Sr-doped monoclinic Hf₀.₂₅Zr₀.₇₅O₂ (P21/c) with Sr on 6.25% of cation sites and charge-compensating vacancies on 3.12% of O sites, σ = 0, single SQS configuration, Zr₂₃Hf₇Sr₂O₆₂; r2SCAN+rVV10; average effective coordination number of O: 3.3; average bond distance of O to its bonded neighbors: 2.138 Å
polar orthorhombic (Pca21) Hf₀.₅Zr₀.₅O₂ with Sn on 6.25% of the cation sites, epitaxially strained to the (001) plane of the polar phase at +2% biaxial strain, in its own lowest-energy orientation, single Hf₁₅Zr₁₅Sn₂O₆₄ SQS; r2SCAN+rVV10; average effective coordination number of O: 3.3; average bond distance of O to its bonded neighbors: 2.140 Å
antipolar orthorhombic (Pbca) HfO2 with Ca on 3.12% of the cation sites and Nb on 6.25% of the cation sites, stress-free, one quasi-random Hf29Nb2CaO64 cell; r2SCAN+rVV10; average effective coordination number of O: 3.4; average bond distance of O to its bonded neighbors: 2.126 Å
HfO₂ with the monoclinic P21/c structure and dual cation substitution by Ba (6.25%) and Ta (12.5%), σ = 0, single SQS configuration, Hf₂₆Ta₄Ba₂O₆₄; r2SCAN+rVV10; average effective coordination number of O: 3.1; average bond distance of O to its bonded neighbors: 2.106 Å
Ba-substituted polar orthorhombic Hf₀.₅Zr₀.₅O₂ with Ba on 3.12% of cation sites and 1.56% of the O sites vacant to compensate it, epitaxially strained to the (001) plane of the polar phase at 0% biaxial strain, in its own lowest-energy orientation, single Zr₁₆Hf₁₅BaO₆₃ SQS; r2SCAN+rVV10; average effective coordination number of O: 3.3; average bond distance of O to its bonded neighbors: 2.136 Å
polar orthorhombic (Pca21) HfO2 with La on 6.25% of the cation sites and Nb on 6.25% of the cation sites, clamped to the polar phase's (001) plane at -2% biaxial strain, in its own lowest orientation, one quasi-random Hf28La2Nb2O64 cell; r2SCAN+rVV10; average effective coordination number of O: 3.3; average bond distance of O to its bonded neighbors: 2.128 Å
antipolar orthorhombic (Pbca) Hf₀.₅Zr₀.₅O₂ doped with 3.12 cat.% Sr, charge-compensated by oxygen vacancies on 1.56% of the O sites, epitaxially strained to the (001) plane of the polar phase at -1% biaxial strain, in its own lowest-energy orientation, single Zr₁₆Hf₁₅SrO₆₃ SQS; r2SCAN+rVV10; average effective coordination number of O: 3.4; average bond distance of O to its bonded neighbors: 2.132 Å
HfO₂ with the monoclinic P21/c structure and dual cation substitution by Mg (6.25%) and Mo (6.25%), σ = 0, single SQS configuration, Hf₂₈Mg₂Mo₂O₆₄; r2SCAN+rVV10; average effective coordination number of O: 3.3; average bond distance of O to its bonded neighbors: 2.107 Å
rock salt Al0.67Sc0.33N with C on 2.08% of the anion sites and O on 2.08% of the anion sites, stress-free, one quasi-random Al32Sc16CN46O cell; r2SCAN+rVV10; average effective coordination number of O: 5.1; average bond distance of O to its bonded neighbors: 2.129 Å; average effective coordination number of C: 5.8; average bond distance of C to its bonded neighbors: 2.091 Å
tetragonal (P42/nmc) Hf0.75Zr0.25O2 with Ge on 3.12% of the cation sites, stress-free, one quasi-random Hf23Zr8GeO64 cell; r2SCAN+rVV10; average effective coordination number of O: 3.2; average bond distance of O to its bonded neighbors: 2.118 Å
La/Nb-codoped ZrO₂ in the antipolar Pbca phase, 6.25 cation% La and 6.25 cation% Nb, epitaxially strained to the (001) plane of the polar phase at +2% biaxial strain, in its own lowest-energy orientation, single Zr₂₈La₂Nb₂O₆₄ SQS; r2SCAN+rVV10; average effective coordination number of O: 3.3; average bond distance of O to its bonded neighbors: 2.159 Å
antipolar orthorhombic (Pbca) Hf₀.₂₅Zr₀.₇₅O₂ doped with 6.25 cat.% La, charge-compensated by oxygen vacancies on 1.56% of the O sites, σ = 0, single SQS configuration, Zr₂₃Hf₇La₂O₆₃; r2SCAN+rVV10; average effective coordination number of O: 3.4; average bond distance of O to its bonded neighbors: 2.148 Å
antipolar orthorhombic (Pbca) Hf₀.₂₅Zr₀.₇₅O₂ doped with 3.12 cat.% Ca, charge-compensated by oxygen vacancies on 1.56% of the O sites, σ = 0, single SQS configuration, Zr₂₄Hf₇CaO₆₃; r2SCAN+rVV10; average effective coordination number of O: 3.4; average bond distance of O to its bonded neighbors: 2.143 Å
tetragonal (P42/nmc) Hf0.75Zr0.25O2 with Ti on 3.12% of the cation sites, stress-free, one quasi-random Hf23Zr8TiO64 cell; r2SCAN+rVV10; average effective coordination number of O: 3.2; average bond distance of O to its bonded neighbors: 2.130 Å
monoclinic (P21/c) Hf0.25Zr0.75O2 with Ga on 12.5% of the cation sites and compensating vacancies on 3.12% of the O sites, stress-free, one quasi-random Zr21Hf7Ga4O62 cell; r2SCAN+rVV10; average effective coordination number of O: 3.3; average bond distance of O to its bonded neighbors: 2.105 Å
tetragonal (P42/nmc) Hf0.25Zr0.75O2 with Al on 12.5% of the cation sites and compensating vacancies on 3.12% of the O sites, stress-free, one quasi-random Zr21Hf7Al4O62 cell; r2SCAN+rVV10 (remark: the tetragonal cell is distorted, and is tetragonal only on average); average effective coordination number of O: 3.1; average bond distance of O to its bonded neighbors: 2.085 Å
Hf₀.₂₅Zr₀.₇₅O₂ with the monoclinic P21/c structure and 3.12% cationic substitution by Ti, σ = 0, single SQS configuration, Zr₂₄Hf₇TiO₆₄; r2SCAN+rVV10; average effective coordination number of O: 3.4; average bond distance of O to its bonded neighbors: 2.134 Å